Within DFT (LDA), TaSe3 (space group P2_1/m) (remark: doubtful: it includes the strain energy of another functional's geometry) is found to have a ΔHf of -0.7 eV atom⁻¹.
CdNaCsO2 (space group C2/c) was studied in DFT (r2SCAN), where its ΔHf equals -1.3 eV atom⁻¹.
Ca2IrPtSn4 (space group Amm2) was studied in DFT (PBEsol), where its ΔHf equals -0.7 eV atom⁻¹.
Within r2SCAN+D4, InAl4P4As (space group Imm2) is found to have a ΔHf of -0.6 eV atom⁻¹.
A sheet of ordered LaSe0.5S0.5Te2 (space group Amm2) (1L nanosheet) was studied in DFT (r2SCAN) (remark: doubtful: it includes the strain energy of another functional's geometry), where its ΔHf equals -1.4 eV atom⁻¹.
Within DFT (r2SCAN), Cu5Au4Pt (space group P4/mmm) is found to have a ΔHf of -0.1 eV atom⁻¹.
Ba4Sr3Ca2 (space group C2/m) was studied in PET-MAD-S 1.6 (machine-learned potential), where its ΔHf equals 0.0 eV atom⁻¹.
Within rSCAN, Ag2InYBa2S2Se4 (space group C2/m) (remark: doubtful: it includes the strain energy of another functional's geometry) is found to have a ΔHf of -1.5 eV atom⁻¹.
Within MS0, AgBaSi (space group P6_3/mmc) (remark: doubtful: it includes the strain energy of another functional's geometry) is found to have a ΔHf of -0.3 eV atom⁻¹.
IrFe8 (space group I4/mmm) was studied in DFT (PBEsol), where its ΔHf equals 0.0 eV atom⁻¹.
Within SevenNet-l3i5 (machine-learned potential), MgZn3O4 (space group Cmcm) is found to have a ΔHf of -1.7 eV atom⁻¹.
Within DFT (r2SCAN), Ti8In2N4SeS (space group Imm2) is found to have a ΔHf of -1.4 eV atom⁻¹.